First-principles data

Bi8 O8 S3 Te1 [No. 12] by DFT (PBEsol) -> V/N 18.1 Å^3/atom
(010)-oriented Cd1 Cl2 O1 Pb1 surface [No. 14], 18.1 Å slab by r²SCAN+rVV10 -> ionisation energy 7.08 eV
As1 Mg8 O2 S5 [No. 1], short dopant–dopant distance by PBEsol+D3 (remark: doubtful: it includes the strain energy of another functional's geometry) -> E_int of the pair (< 0 for attraction) -1.410 eV
β-BeO, silicon substituting for beryllium, sublattice concentration 1/16 by DFT (PBEsol) -> strong-absorption onset (α = 10 μm⁻¹) 3.478 eV, reflectance at 589 nm 9.697 %, real refractive index (589 nm) 1.905, Im(ñ) at 589 nm 0.000, real refractive index (193 nm) 2.009, Im(ñ) at 193 nm 0.064